Relaxed structures from a DFT study of La on Al's site next to La on Al's site in Al2O3 (R-3c)

They can include metastable forms, forms that only their symmetry keeps from distorting, and reference structures, such as a clean host or a free molecule. Many lattices were held, and may come from another functional. Learned potentials proposed many of the starting structures, and made any amorphous part.

A supercell with the defect (74 Al, 2 La and 114 O atoms, charge +1, net moment 1 μB), relaxed in HSE06:
190
Lattice="4.7596 10.9917 -4.3321 7.1393 -9.6178 -4.3321 -11.8989 -1.374 -4.3321" pbc="T T T"
Al -0.004 -0.001 -11.066
Al 0.003 -2.75 -10.597
Al -2.378 1.348 -10.587
Al 2.374 1.407 -10.555
O -0.918 -4.101 -9.758
O -3.098 -2.877 -9.78
O -0.69 -1.26 -9.761
O 4.042 -1.256 -9.778
O -3.242 -0.052 -9.793
O 1.485 0.001 -9.772
O 6.218 0.003 -9.784
O 4.04 1.257 -9.776
O -3.093 2.85 -9.762
O -3.121 -5.365 -9.743
O 1.65 -2.86 -9.745
O -0.717 1.26 -9.743
O 1.641 2.859 -9.717
O -0.92 4.113 -9.729
O -3.115 5.309 -9.744
Al -2.32 -1.415 -8.956
Al -4.75 2.8 -8.959
Al -4.763 -5.496 -8.906
Al 0.021 -5.429 -8.903
Al 2.389 -1.375 -8.916
Al 7.141 -1.367 -8.909
Al 0.005 2.745 -8.894
Al 4.768 2.748 -8.912
Al -2.378 6.726 -8.862
Al -4.808 -8.217 -8.415
Al -2.348 -4.127 -8.427
Al 2.413 -4.127 -8.414
Al 0.011 -0.001 -8.425
Al 4.772 0.006 -8.411
Al 9.497 0.02 -8.411
Al -2.388 4.077 -8.412
Al 2.381 4.105 -8.414
Al -4.819 8.153 -8.396
La -4.859 -0.036 -7.886
O -1.639 8.201 -7.725
O -3.984 9.71 -7.69
O -3.855 -9.614 -7.574
O -6.421 -8.36 -7.575
O -4.044 -6.781 -7.56
O 0.751 -6.767 -7.598
O -6.222 -5.499 -7.564
O -1.438 -5.498 -7.569
O 3.312 -5.498 -7.562
O -3.995 -4.329 -7.583
O 0.774 -4.259 -7.581
O 5.483 -4.227 -7.583
O -1.5 -2.695 -7.612
O -6.319 -2.631 -7.648
O 3.116 -2.635 -7.596
O 7.857 -2.626 -7.596
O -3.58 -1.734 -7.581
O 0.947 -1.37 -7.592
O 5.668 -1.393 -7.62
O 10.428 -1.356 -7.591
O -7.039 -0.078 -7.599
O -1.64 -0.12 -7.587
O 3.117 -0.117 -7.604
O 7.847 -0.107 -7.593
O 0.739 1.483 -7.586
O 5.49 1.496 -7.605
O 10.265 1.489 -7.592
O -3.812 1.811 -7.559
O -6.209 2.731 -7.604
O 3.302 2.743 -7.601
O 8.062 2.736 -7.584
O -1.397 2.776 -7.563
O 0.745 4.024 -7.566
O 5.477 4.019 -7.613
O -4.05 4.112 -7.594
O -6.433 5.607 -7.572
O -1.649 5.599 -7.572
O 3.111 5.592 -7.581
O 0.938 6.855 -7.563
O -6.426 8.13 -7.579
O -1.695 -8.33 -7.5
O -3.834 6.858 -7.512
Al 2.386 1.369 -6.77
Al 4.756 5.492 -6.75
Al -7.151 -6.886 -6.734
Al 2.391 -6.867 -6.728
Al -2.393 -6.842 -6.71
Al -4.674 -2.901 -6.746
Al 0.072 -2.779 -6.747
Al 4.757 -2.756 -6.747
Al 9.509 -2.726 -6.748
Al -2.26 1.409 -6.705
Al 7.133 1.376 -6.673
Al -7.305 1.551 -6.707
Al -4.786 5.515 -6.719
Al 0.006 5.5 -6.727
Al -2.375 9.615 -6.712
Al -4.761 -5.548 -6.255
Al 0.013 -5.512 -6.253
Al -2.289 -1.471 -6.261
Al 2.37 -1.376 -6.281
Al 7.124 -1.376 -6.275
Al -9.586 2.804 -6.256
Al -4.696 2.819 -6.265
Al 0.033 2.788 -6.255
Al 4.752 2.76 -6.28
Al 7.127 6.849 -6.262
Al 2.373 6.876 -6.252
Al 2.419 -9.628 -6.231
Al 4.749 -5.494 -6.239
Al -2.403 6.844 -6.224
La -7.168 -1.396 -5.588
O -5.657 1.294 -5.563
O 1.648 -8.153 -5.453
O -5.016 -1.449 -5.493
O -3.047 0.134 -5.484
O 6.307 0.075 -5.503
O 3.792 1.375 -5.475
O 6.398 2.715 -5.478
O 4.044 -9.721 -5.408
O 6.408 -8.13 -5.41
O -0.916 -6.872 -5.415
O 3.836 -6.883 -5.413
O -3.108 -5.633 -5.402
O 1.662 -5.627 -5.422
O 6.378 -5.593 -5.393
O -5.489 -4.003 -5.426
O -0.68 -4.037 -5.402
O 4.031 -4.017 -5.413
O -8.295 -3.171 -5.392
O -3.177 -2.865 -5.387
O 1.475 -2.757 -5.429
O 6.215 -2.762 -5.432
O -10.21 -1.491 -5.433
O -0.689 -1.499 -5.409
O 4.002 -1.524 -5.438
O 1.637 0.117 -5.44
O -10.518 1.432 -5.396
O -0.877 1.402 -5.404
O -3.076 2.661 -5.357
O 1.649 2.668 -5.422
O -7.872 2.791 -5.433
O -5.47 4.238 -5.41
O 4.017 4.237 -5.421
O -0.726 4.255 -5.409
O -3.296 5.491 -5.383
O 1.442 5.516 -5.413
O 6.196 5.506 -5.428
O 4.001 6.741 -5.414
O -0.74 6.782 -5.445
O 6.27 8.292 -5.439
O 1.653 8.366 -5.416
O 3.836 9.639 -5.421
O -8.127 0.515 -5.349
Al 4.675 -0.056 -4.65
Al 4.758 -8.244 -4.559
Al -2.31 -4.189 -4.556
Al 2.385 -4.139 -4.58
Al 0.012 -0.003 -4.576
Al 2.362 4.168 -4.577
Al 4.686 8.227 -4.578
Al -9.657 0.071 -4.525
Al -4.628 0.06 -4.532
Al -2.36 4.138 -4.542
Al 2.383 -6.884 -4.082
Al -4.623 -2.759 -4.093
Al 0.004 -2.766 -4.102
Al 4.777 -2.756 -4.093
Al -2.328 1.415 -4.08
Al 2.338 1.447 -4.142
Al -0.014 5.516 -4.088
Al 4.747 5.505 -4.106
Al -7.227 1.458 -4.04
O -6.252 -0.026 -3.388
O 3.172 -0.047 -3.385
O 3.103 -5.397 -3.25
O 0.924 -4.135 -3.266
O 3.095 -2.881 -3.271
O 0.714 -1.263 -3.262
O -1.45 0.01 -3.262
O -4.012 1.267 -3.261
O 3 2.952 -3.257
O 3.092 5.417 -3.264
O -1.626 -2.871 -3.23
O -3.989 -1.242 -3.223
O 0.726 1.28 -3.245
O -1.639 2.874 -3.225
O 0.878 4.162 -3.236
Al 2.281 -1.489 -2.39
Al -2.34 -1.375 -2.391
Al -0.009 2.771 -2.393
Al 0.002 0.021 -1.928
